formula, space group, case, theory, remark, result, experiment
rhombohedral Hg2PI, R3m, -, PBE+D3(BJ), doubtful, density of states within about 0.2 eV of the Fermi energy 0.059 states/eV per atom, -
Ba2CeCrS6, P4/mmm, -, PBEsol, doubtful, density of states within about 0.2 eV of the Fermi energy 0.691 states/eV per atom, -
tetragonal HfCoNiSi2, I-4m2, -, vdW-DF-cx, -, density of states within about 0.2 eV of the Fermi energy 0.745 states/eV per atom, -
GaSbP2, P-4m2, -, LDA, -, density of states within about 0.2 eV of the Fermi energy 0.504 states/eV per atom; average Fermi velocity 5.571 10⁵ m/s, -
monoclinic AlGeSiO6, P2, -1.6% biaxial strain in the (001) plane, PBEsol, -, density of states within about 0.2 eV of the Fermi energy 0.761 states/eV per atom, -
Ni6In2BiSb, Pmm2, -0.5% biaxial strain in the (100) plane, rSCAN, -, density of states within about 0.2 eV of the Fermi energy 0.546 states/eV per atom, -
hexagonal NiAl, P-6m2, -, LAK, -, density of states within about 0.2 eV of the Fermi energy 0.357 states/eV per atom; average Fermi velocity 6.523 10⁵ m/s, -
monoclinic SnSi3CGe3, Pm, "+3% biaxial strain in the (001) plane, other dimensions held", r2SCAN, -, density of states within about 0.2 eV of the Fermi energy 0.115 states/eV per atom; strain-induced change in total energy 19.95 meV atom⁻¹; avg. in-plane stress (+ = tension) 5.114 GPa, -
TaMoS3Se, P3m1, -, r2SCAN+rVV10, -, density of states within about 0.2 eV of the Fermi energy 0.407 states/eV per atom, -
orthorhombic NbWO4, Cmmm, -1.5% uniaxial strain along [100], PBE, -, density of states within about 0.2 eV of the Fermi energy 0.471 states/eV per atom, -
γ-Fe, -, -, r2SCAN, not the ground state, density of states within about 0.2 eV of the Fermi energy 0.792 states/eV per atom; average Fermi velocity 4.499 10⁵ m/s; spin polarisation near the Fermi level -66.83 %; maximum local spin moment 2.924 Bohr magnetons, "ordered moment 0.7 μB (fcc, for Fe, metastable fcc phase)"
tetragonal BaCaMn2O6, P4/mmm, +0.5% biaxial strain in the (001) plane, PBE, not the ground state; doubtful, density of states within about 0.2 eV of the Fermi energy 0.275 states/eV per atom; spin polarisation near the Fermi level 93.10 %, -
tetragonal Pt2LiZn, P4/mmm, -, PBEsol, -, density of states within about 0.2 eV of the Fermi energy 0.249 states/eV per atom; average Fermi velocity 7.994 10⁵ m/s, -
orthorhombic ZrAl2Ge, Pmm2, -, PBE, -, density of states within about 0.2 eV of the Fermi energy 0.393 states/eV per atom, -
trigonal MoSi3C4, P3m1, +6.75% shear strain between [11-20] and [1-100], GFN1-xTB (tight binding), -, density of states within about 0.2 eV of the Fermi energy 0.405 states/eV per atom; strain-induced change in total energy 15.08 meV atom⁻¹; shearing stress (τ) 6.274 GPa, -
orthorhombic RuIr2, Amm2, -, PBE, -, density of states within about 0.2 eV of the Fermi energy 0.993 states/eV per atom, -